formula & space group & method & result \\
\hline
YAsS & Pnma & r2SCAN meta-GGA & R(450 nm) 36 %; R(550 nm) 44 %; R(633 nm) 49 %; R(650 nm) 49 % \\
Cs₃VO(CO₃)(O₂)₂ & Cm & r2SCAN meta-GGA & single-crystal elastic constant C46 -1.0 GPa \\
Mn2O3 & C2/c & r2SCAN+U & electron effective mass for density of states calculations 4.9 m_e; effective DOS N_c (T = 300 K) 2.7e+20 per cm³; energy of the next same-spin conduction band above the lowest conduction band 0.65 eV; valence-band hole effective mass 5.1 m_e; m_h* (DOS) 7.4 m_e; effective density of states in the valence band at 300 K 5e+20 per cm³ \\
Y4SiPTe2 & P2/m & r2SCAN+rVV10 & yttrium 4d occupation number per atom 2.0; silicon 3p occupation number per atom 3.3; Si 3p-band center vs. E_F (occupied states) -1.84 eV; phosphorus 3p occupation number per atom 4.0; P 3p-band center vs. E_F (occupied states) -3.18 eV; tellurium 5s occupation number per atom 1.6 \\